* tetragonal Cu$_3$PdLa$_2$Ge$_4$ (P$\bar{4}$m2), neutral $\mathrm{V_{Cu}}$ defect (5-fold site), simulation box of 30 atoms: HISS density of states N(E) averaged over approximately E$_F$ ± 0.4 eV 0.347 states/eV per atom
* tetragonal V$_2$Ti$_4$C$_3$N$_3$ (P4mm), neutral $\mathrm{Vac_{V}}$ defect (next to 5 C and 1 N), 48-atom simulation cell, with respect to the elemental phases: r2SCAN+D3(BJ)-ATM defect formation enthalpy ΔH$_f$ 5.08 eV
* tetragonal CuNi$_2$Zr (I4/mmm): DFT-PBEsol B$_0$ 176 GPa
* tetragonal Al$_5$CoIr$_4$ (P4/mmm): PBEsol+DMFT calculated band gap E$_g$ 0.00 eV
* cubic SnFeNbLi (F$\bar{4}$3m), (110)-oriented surface, 8.6 Å thin film: DFT (r2SCAN) WF 3.49 eV
* orthorhombic Al$_2$SSe$_2$ (Imm2), (010)-oriented surface, 11.3 Å thin film: SCAN ionization potential 6.57 eV
* orthorhombic RbCsS$_2$ (Imm2), neutral $\mathrm{V_{Cs}}$ defect, simulation box of 32 atoms: DFT-PBEsol (remark: doubtful: the moment doesn't fit the electron count, so bands are partly filled on this k-mesh) total spin magnetic moment of the cell 0.695 Bohr magnetons, maximum local spin moment 0.054 Bohr magnetons
* Sb4Te3 (R-3m), Pd substituting for Sb (6-fold site), 1 in 16: PET-OMat-S (machine-learned potential) ΔE$_{sub}$ -0.29 eV
* triclinic Ba$_2$PN$_3$ (P$\bar{1}$), (001)-oriented surface, 12.5 Å thin film: MACE-MPA-0+D3(BJ) (machine-learned potential) γ$_{surf}$ 0.95 J m⁻²
* Heusler AlFe$_2$Mn (Fm$\bar{3}$m), $\mathrm{Pb_{Al}}$ defect, site fraction 1/8: SCAN+rVV10 (remark: not the ground state; doubtful: the result may owe much to the strain of another method's geometry) density of states N(E) averaged over approximately E$_F$ ± 0.4 eV 1.019 states/eV per atom, spin polarization ratio near the Fermi energy -21.19 %, total spin magnetic moment of the cell 48.47 Bohr magnetons, maximum local spin moment 2.260 Bohr magnetons
* orthorhombic Bi$_2$Pd$_4$InSb (Imm2): DFT-PBEsol B$_0$ 111 GPa
* orthorhombic MgBa$_2$P$_2$ (Ibam), neutral $\mathrm{Mg_{i}}$ defect, 30-atom simulation cell, with respect to the elemental phases: DFT (LDA) (remark: doubtful: it includes the strain energy of another functional's geometry) defect formation enthalpy ΔH$_f$ 0.98 eV
* triclinic SnZnY$_2$ (P$\bar{1}$), $\mathrm{As_{Sn}}$ defect, site fraction 1/8: DFT-PBEsol ΔE$_{sub}$ -1.00 eV
* Au2AgSn4 (R-3m), Ga substituting for Sn (4-fold site), 6.25% Ga: v2-sregTM density of states N(E) averaged over approximately E$_F$ ± 0.4 eV 0.391 states/eV per atom
* cubic GaNiIrMg (F$\bar{4}$3m): DFT-PBEsol density of states N(E) averaged over approximately E$_F$ ± 0.4 eV 0.397 states/eV per atom
* spinel germanium nitride, $\mathrm{Be_{Ge}}$ defect (6-fold site), site fraction 1/12: hybrid DFT (HSE06) (remark: doubtful: it includes the strain energy of another functional's geometry) ΔE$_{sub}$ 0.93 eV